- gas-phase dissociative ionization e⁻ + SnMe(OMe) → SnMe⁺ + OCH3 + 2 e⁻: PBE0-D3(BJ)//ωB97X-D3(BJ) (remark: not checked against measurements) thermochemical threshold energy at 0 K 9.97 eV
- a-Al2O3 slab with 7.2 surface OH per nm², reaction O-H* + BCl3 → O-BCl2* + HCl, cell footprint 1.11 nm²: ωB97M-V//r²SCAN+rVV10 (remark: not checked against measurements; one patch of a glass that a learned potential made; the slab has a lower form) reaction energy (from the separated reactants to the separated products, with the surface annealed) -1.33 eV
- clean, flat (001) facet of ThSi2-structured LaSi2 with Si termination, termination with the outermost layer 1.09 Å above the (Si) layer beneath it, primitive surface unit cell: PBEsol + Boltzmann transport (remark: the same calculation in r2SCAN missed its lab check on pure metals) diffuseness 1 - p of electron scattering (share of drift momentum lost, 0 if specular) 0.237, added resistivity times thickness per surface of a thick film (averaged over current directions) 5.70 μΩ cm nm, added resistivity times thickness per surface of a thick film (current along the less resistive of two perpendicular surface axes) 5.62 μΩ cm nm, added resistivity times thickness per surface of a thick film (current along the more resistive of two perpendicular surface axes) 5.78 μΩ cm nm, diffuseness 1 - p of electron scattering (share of drift momentum lost, 0 if specular) (before relaxation) 0.255, added resistivity times thickness per surface of a thick film (if it were fully diffuse) 24.08 μΩ cm nm
- clean GaN(11-20) surface, reaction In(CH3)3(g) → In(CH3)2* + CH3* (dissociative adsorption; In(CH3)2 goes to the N atom and CH3 to the Ga atom) at two bonded surface atoms (bare Ga and bare N), cell cross-section 1.14 nm² parallel to the surface: r²SCAN+rVV10 In-N distance at the transition state (a bond that the reaction forms) 2.21 Å, C-Ga distance at the transition state (a bond that the reaction forms) 2.43 Å, In-C distance at the transition state (a bond that the reaction breaks) 2.28 Å, lower bound on the transition state's imaginary frequency 108 cm-1
- SiCl/C49-TiSi2(021) (Si-terminated, a < c < b): r²SCAN+rVV10//rev-vdW-DF2 (remark: the same calculation in rev-vdW-DF2 missed its lab check) formation energy (against SiH4(g), HCl(g) and H2(g)) -1.58 eV
- tetragonal (P42/nmc) HfO2 with La on 6.25% of the cation sites, Sc on 6.25% of the cation sites and compensating vacancies on 3.12% of the O sites, stress-free, one quasi-random Hf28La2Sc2O62 cell: HSE06 on r²SCAN+rVV10 geometries (remark: not checked against measurements; the tetragonal cell is distorted, and is tetragonal only on average) highest filled level relative to the polar Pca21 phase's (aligned at the anions) -0.08 eV, lowest empty level relative to the polar Pca21 phase's (aligned at the anions) 0.78 eV
- zinc monoxide, In substitutional on Zn, charge state +1, free-carrier scattering neglected, defect concentration 1 × 10²⁰ cm⁻³, directionally averaged: PBEsol (partly with r²SCAN force constants) + T-matrix and Boltzmann transport (remark: the same calculation in r2SCAN missed its lab check on dopants that give free carriers) lattice thermal conductivity at 300 K (with only the defect's mass change) 39.8 W/(m K)
- non-crystalline InGaZnO4, H atom (of a hydroxyl; nearest O at 1.003 and 1.52 Å; its O has Ga at 1.83 Å (which has 4 O), Zn at 1.97 Å (4 O)) at interstitial H (charge -1; as a hydroxyl; nearest metals Zn at 2.4 Å, Ga at 2.5 Å, Ga at 2.5 Å, In at 2.7 Å and Zn at 3.2 Å): r²SCAN (remark: such values missed their lab check, which had only other elements; a learned potential made the glass; metals trap two of the electrons, and in HSE06 such forms are almost never as stable as charge +1; includes a lasting rearrangement of the glass) quadrupole coupling C_Q of ²H 0.181 MHz, field-gradient asymmetry η 0.05
- CH2 adsorbed on Ni-terminated δ-Ni2Si(100) (axes b < a < c): r²SCAN+rVV10//rev-vdW-DF2 (remark: the same calculation in rev-vdW-DF2 missed its lab check) formation energy (against CH4(g) and H2(g)) 1.01 eV
- Zr4Al3 in P6/mmm: rev-vdW-DF2 harmonic enthalpy of formation at 298 K -0.467 eV/atom
- CH3C adsorbed on the (010) surface of ScSi with mixed Sc/Si termination (lattice parameters c < a < b): rev-vdW-DF2 net Bader charge on the adsorbate -1.71 e, work function change on adsorption (one adsorbate per 1.16 nm²) 0.01 eV, highest harmonic wavenumber of the adsorbate 2958 cm-1
- gaseous Ti(SMe)4, name: tetrakis(methanethiolato)titanium: B2GP-PLYP-D3(BJ)//ωB97X-D3(BJ) (remark: not checked against measurements) vertical ionization energy 8.60 eV, adiabatic ionization energy (the cation is rearranged) 7.94 eV, vertical electron affinity 1.06 eV, adiabatic electron affinity 1.65 eV, anion vertical detachment energy 1.95 eV
- second transition state in the aqueous cleavage of the Si-N bond of Si(OPO(OH)2)(OH)2-NHSiH3 (a cluster model of nitride in phosphoric acid) by water, 3 further explicit waters, in pure water, associative path; at this point: H transfer: B3LYP-D4/C-PCM Si-N distance (bond to the leaving group) 1.962 Å, magnitude of the imaginary frequency 768 cm-1
- bare anatase TiO2(101), ordered monolayer of the phosphonic acid C11H25O4P (R-PO(OH)2 → RPO3H* + H*, R = 11-hydroxyundecyl, H* on a surface anion): optB88-vdW on rev-vdW-DF2 geometries (remark: not checked against measurements; a small difference, which magnifies errors; at one density or more, protons moved, so the layer isn't quite the equation's product) reaction energy per added molecule (on going from 3.45 to 5.17 per nm², negative if favourable) -3.0 eV
- gas-phase dissociation AlCl2(OiPr) → AlCl(OiPr) + Cl: ωB97M-V//ωB97X-D3(BJ) (remark: not checked against measurements) bond dissociation energy at 0 K 5.12 eV
- pristine (0001) facet of Co, ordered monolayer of the thiol C11H24S (R-SH → RS* + ½ H2, R = undecyl), surface density 5.44 molecules per nm², 2 in each cell: rev-vdW-DF2 (remark: not checked against measurements) reaction energy per molecule (from the uncoated surface and the gas, negative if favourable) -2.59 eV, reaction energy per area (from the uncoated surface and the gas, negative if favourable) -14.1 eV/nm², work function of the uncoated surface 5.23 eV